Calculated properties

DFT-r2SCAN predicts that orthorhombic Ir2PtNiSi4 [No. 38] has a computed band gap Eg of 0.0 eV. rev-vdW-DF2 gives monoclinic Zr2VS4Se2 [No. 8] a formation energy of -1.3 eV/atom. SCAN0 gives Ba6SnO8 [Fm-3m] a computed band gap Eg of 3.7 eV. rVV10 gives monoclinic NbMn2Te6 [No. 12] ((010)-plane biaxial strain: +1.6%, cell clamped out of plane) a mean nearest-neighbor separation of 2.694 Å, a shortest Mn nearest-neighbour distance of 2.661 Å and a largest Mn–ligand distance in the first coordination shell of 2.755 Å. DFT-r2SCAN predicts that KMg4PAs2 [P4/mmm] (remark: without LO-TO splitting) has a top zone-centre optical mode of 328 cm⁻¹. DFT-r2SCAN predicts that tetragonal CaAs2O4 [No. 139] has a theoretical density of 4.651 g/cm3, a mean nearest-neighbor separation of 1.975 Å, a unit-cell edge length a of 3.108 Å, a cell length c of 18.77 Å and an average As-site bond length (6 nearest neighbors) of 2.273 Å. DFT-PBEsol predicts that orthorhombic Y2ScInN4 [No. 65] has a frequency of the lowest Γ-point optical mode (negative values denote imaginary frequencies) of 87.99 cm⁻¹. DFT-PBEsol gives ZrTiMoCo [P4mm] a D(E) averaged from about 0.2 eV below to about 0.2 eV above EF of 0.944 states/eV per atom, a Fermi velocity averaged over the Fermi surface of 2.844 10⁵ m/s, a spin polarisation of the electronic states near the Fermi level of -8.53 %, a max. atomic spin moment ms of 0.449 μ_B, a magneto-crystalline anisotropy energy per atom (positive values indicate an easy axis) of 0.007 meV/atom and a MAE per unit volume (positive for easy-axis anisotropy) of 0.074 MJ/m³. DFT-r2SCAN predicts that trigonal NbTi2O6 [No. 162] has a theoretical density of 4.918 g/cm3, a mean nearest-neighbor separation of 1.987 Å, a unit-cell edge length a of 4.997 Å, a cell length c of 4.444 Å and an average Ti-site bond length (6 nearest neighbors) of 1.983 Å. DFT-HSE06 predicts that SrS3 [Aea2] (+2.4% biaxial strain in the (001) plane, other dimensions held) has a computed minimum direct band gap of 2.226 eV, a hole conductivity effective mass (directional harmonic mean) of 0.781 m_e, a strain energy of 5.962 meV/atom and an average in-plane stress (σxx + σyy)/2 (tensile > 0) of 1.616 GPa. DFT-r2SCAN predicts that monoclinic BaHfSb2O8 [No. 12] (remark: doubtful) has a hole conductivity effective mass (directional harmonic mean) of 3.355 m_e. DFT (LDA) gives Cr5Fe3 [Cmmm] (remark: doubtful; without LO-TO splitting) a top zone-centre optical mode of 347 cm⁻¹. mBJ gives monoclinic BaSrBi4O12 [No. 12] (biaxially strained by +0.8% in the (001) plane) a computed minimum direct band gap of 2.544 eV. OFR2 predicts that rhombohedral OsBi6O12 [No. 148] (under an applied pressure of 12 GPa) has a D(E) averaged from about 0.4 eV below to about 0.4 eV above EF of 0.302 states/eV per atom. DFT-r2SCAN gives orthorhombic Sr12Ag2MgIn [No. 65] an atomic volume of 44 Å³ per atom. DFT-HSE06 predicts that tetragonal Al8As7Sb [No. 121] has a computed minimum direct band gap of 1.938 eV.